Simulation summary

GGA-PBEsol gives NaLiSrBr4 in Cm (remark: without LO-TO splitting) a highest-frequency Γ mode without LO–TO splitting of 287 cm⁻¹.
r2SCAN+D3(BJ) gives TeSe2 in #12 ((100) in-plane biaxial strain of -1.5%) a cell volume per atom of 31.1 A^3/atom.
In experiments on unstrained SiC (cubic, F-43m), the smallest direct gap is 6.0 eV (300 K). TASK gives SiC (carborundum) in #136 (-3% axial strain in the [100] direction) a theoretical smallest direct gap of 3.512 eV.
r²SCAN gives VSrF6 in #166 ((11-20) in-plane biaxial strain of -1%) a wavenumber of the lowest-lying optical phonon at the Brillouin zone centre (negative if imaginary) of -42.13 cm⁻¹.